Computed values

formula	space group	system	theory	remark	result
Mn on Mo's site beside a vacancy of Se in free-standing monolayer 2H-MoSe2	-	-	r2SCAN+rVV10	a lower bound, as the guest's own compounds aren't counted; not checked against measurements	E_f(q = 0), Mo-rich, μ_Mn = μ(α-Mn) 2.53 eV; E_f(q = 0), Se-rich, μ_Mn = μ(α-Mn) 1.51 eV
single gas-phase pair of neutral Ne and Ga atoms	-	lowest electronic state found, relative to the separate atoms	scalar-relativistic PBE0	not checked against measurements	E_int at R = 1 Å 48.77 eV; E_int at R = 1.1 Å 29.71 eV; E_int at R = 1.2 Å 18.45 eV; E_int at R = 1.3 Å 11.73 eV; E_int at R = 1.4 Å 7.645 eV; E_int at R = 1.5 Å 5.109 eV
polar Pca2₁ Hf0.5Zr0.5O2 containing Gd on 6.25% of cation sites together with compensating O-site vacancies on 1.56% of O sites	-	(111) film at +2% biaxial strain, one quasi-random Hf15Zr15Gd2O63 cell, uniform polarization reversal with oxygen crossing the cation planes, through Pbcm	DFT-LDA	the same calculation in r2SCAN+rVV10 missed its lab check; real films switch at far lower fields	forward intrinsic coercive field (maximum-slope estimate from the switching path) 19.8 MV/cm; intrinsic switching field from the maximum slope of the energy path, backward 18.3 MV/cm
CCN adsorbed on Si-terminated MnP-type RhSi(011) (axes b < a < c)	-	-	optB88-vdW//rev-vdW-DF2	the same calculation in rev-vdW-DF2 missed its lab check	E_f [CH4(g)/NH3(g)/H2(g) reference] 4.60 eV
reaction Ru(cymene)(chd)* + O* → Ru(cyclo[CH2CHCHCHCHCH])(cymene)* + OH* on Ru(0001)	-	chd: 1,3-cyclohexadiene, cymene: p-cymene	optB88-vdW//rev-vdW-DF2	this method puts whole depositions too far uphill	reaction energy at infinite separation of the adsorbed species -1.59 eV
Sb_Ge substitutional impurity in free-standing monolayer GeSe with a puckered honeycomb lattice	-	-	r2SCAN+rVV10	not checked against measurements	formation energy when neutral (from solid Sb and diamond-structure Ge) 0.90 eV
aqueous conversion of [Mn(OH)(H2O)5]⁺ (octahedral, sextet) to [Mn(OH)(H2O)3]⁺ (tetrahedral, sextet)	-	balanced by liquid water	LC-ωPBE-D3(BJ)/SMD//B3LYP-D4 with no outer waters	not checked against measurements	standard free energy change ΔG° at 25 °C 10.2 kJ/mol
anatase TiO2	-	Fe-on-Ti substitution (Fe_Ti), charge 0, spin 2, about D2d symmetry, nucleus: O with 2 Ti at 1.91 to 1.95 Å and 1 Fe at 1.96 Å, 1.96 Å from the atom with the most spin, mean of 4 alike	DD-PBE0 on HSE06 geometries	-	¹⁷O Fermi contact term -13.7 MHz; A_dip(¹⁷O) (A∥ = A_iso + 2A_dip) -1.38 MHz; quadrupolar coupling constant χ of oxygen-17 -2.78 MHz; spin density integrated over the atom's Voronoi cell 0.082 electrons
inverse spinel Zn2SnO4	No. 91	Pb-on-Sn substitution (Pb_Sn), with the pure elements as reservoirs	r2SCAN with HSE06 band edges	not checked against measurements	formation energy ΔEf with the Fermi level at the center of the bandgap 2.83 eV; q minimizing the formation energy E_f(q) at EF = Eg/2 above the VBM 0.00 e
Co1 Si2	No. 225	freestanding 3.07-nm-thick (111)-oriented thin film, 30 atomic layers, both faces Si-terminated and cut 0.77 Å above the next Co layer, with 8.2 N atoms/nm² adsorbed in an ordered layer on the top face	r2SCAN meta-GGA	this method missed its lab check on elements' work functions; the adsorbed layer is unstable against desorbing as molecules	work function Φ averaged over both faces 5.39 eV
As2Se3 in the amorphous state	-	reaction As-Se + H2O → As-OH + H-Se of one molecule with one As-Se bond, mean over 3 typical bonds	PBE0-D3(BJ) on r2SCAN+rVV10 geometries	barely checked against measurements; a learned potential made the glass; probably about 0.2 eV too low, to judge by coupled cluster on molecules; at some sites the attacked bond doesn't fully break	reaction barrier measured from the free molecule and the empty glass 1.35 eV; ΔE‡ relative to the molecule's lowest minimum beside the bond 1.57 eV
gaseous SnH(SiH3)	-	name: hydrido(silyl)tin	PBE0-D3(BJ)//ωB97X-D3(BJ)	not checked against measurements	first vertical ionization energy 8.33 eV; adiabatic IE with rearrangement upon ionization 7.38 eV; electron affinity (vertical) 1.52 eV; adiabatic electron affinity Eea 1.63 eV; VDE of the anion 1.67 eV
Mo	Im-3m	jump of one solute Mn atom into a neighboring Mo vacancy, 2.73 Å jump with fractional vector 0.5, 0.5, 0.5	PBEsol + a wind-force scattering model	the same calculation in r2SCAN missed its lab check; the functionals differ widely; its sign is often wrong in transition metals	electromigration wind-force coefficient K, Z*_wind × ρ, with j parallel to the jump vector (negative = force in the direction of electron flow) -56 uOhm cm
decomposition of chemisorbed or physisorbed NH2NH to surface-bound NH2N and H on Hf/N-terminated HfN(100)	-	-	r2SCAN+rVV10//rev-vdW-DF2	the same calculation in rev-vdW-DF2 missed its lab check; the program warned about an electronic state	activation barrier relative to the adsorbed reactant 1.80 eV
diamond cubic Si	-	substitutional Cu (Cu_Si), charge +1, spin 1, about C3v symmetry, nucleus: Si with 3 Si at 2.35 to 2.36 Å and 1 Cu at 2.42 Å, 2.42 Å from the atom with the most spin	r2SCAN on HSE06 geometries	the ground state is unsure; rough, as it's sensitive to the k-mesh; the isotropic part lacks core polarization	isotropic HFCC of ²⁹Si -6.79 MHz; ²⁹Si anisotropic HFCC A_aniso (A∥ = A_iso + 2A_aniso) -1.77 MHz
m-HfO2	-	B-on-Hf substitution (B_Hf), charge -1, B relaxed off the site, like an interstitial beside a vacancy, no free-carrier scattering, 1e20 defects/cm³	r2SCAN + T-matrix and Boltzmann transport	this method missed its lab check on dopants that give free carriers; the defect's scattering is probably a little low; the host's anharmonic force constants fit less well than usual	mean inverse phonon lifetime at 1.5 THz from defect-induced force-constant changes alone 14 ns⁻¹; mean inverse phonon lifetime at 2 THz from defect-induced force-constant changes alone 61 ns⁻¹; mean inverse phonon lifetime at 3 THz from defect-induced force-constant changes alone 100 ns⁻¹; mean inverse phonon lifetime at 4 THz from defect-induced force-constant changes alone 94 ns⁻¹; mean inverse phonon lifetime at 6 THz from defect-induced force-constant changes alone 120 ns⁻¹; mean inverse phonon lifetime at 8 THz from defect-induced force-constant changes alone 120 ns⁻¹
gas-phase formation of Co(NH2NH)Cl and HCl from CoCl2 and N2H4 by protonolysis	-	-	ωB97X-D3(BJ)	-	entropy of reaction at 298 K and 1 bar 10.4 J/(mol K); ΔZPE_rxn -16.0 kJ/mol
α-Al2O3	No. 167	complex formed by a N-on-O substitution and the H interstitial (N_O–H_i), charge 0, C1 symmetry, local vibrational mode: the 3rd highest of 3, a bend or wag of H across its bond to N	RPBE at r2SCAN's lattice	-	harmonic wavenumber 964 cm^-1
Al-terminated D022 Al3Nb(101) with a flat, clean surface	-	cut with its top layer 0.88 Å above the next (Nb) layer, primitive surface cell	r2SCAN meta-GGA	-	Δd12 -10.4 %
Se adatom on free-standing monolayer 2H-MoTe2	-	-	dielectric-dependent range-separated hybrid r2SCAN	the defect holds the carrier little better than the perfect sheet does; a charge is only barely stable; such values missed their lab check	(-/0) thermodynamic transition level above the valence band edge 1.76 eV; (-/0) thermodynamic transition level below the conduction band edge 0.15 eV; CTL (0/-1) w.r.t. vacuum -3.64 eV
the reaction TiF* → Ti* + F* on Al-terminated Al3Ti(110)	-	-	optB88-vdW//rev-vdW-DF2	the same calculation in rev-vdW-DF2 missed its lab check	activation barrier relative to the adsorbed reactant 1.01 eV
gas-phase dissociative ionization e⁻ + Hf(MeCp)2Me(OMe) → Hf(MeCp)2(OMe)⁺ + CH3 + 2 e⁻	-	-	PBE0-D3(BJ)//ωB97X-D3(BJ)	not checked against measurements	thermochemical threshold at 0 K 7.97 eV
single Na atom on S-deficient freestanding monolayer 1T-SnS2, with a closest pair of S atoms removed from the top and bottom surfaces	-	-	r2SCAN+rVV10	this method missed its lab check	transition-state energy for penetration relative to the free atom -0.85 eV; energy relative to bulk Na at the transition state for passing through 0.28 eV; energy at the through-sheet saddle point with respect to an adatom on the defect-free sheet 1.52 eV
cyclo[CCHCHCHCH]* + * → cyclo[CCCHCHCH]* + H* on NiSi(111) (Ni/Si-terminated)	-	-	optB88-vdW//rev-vdW-DF2	the same calculation in rev-vdW-DF2 missed its lab check	activation barrier relative to the adsorbed reactant 0.92 eV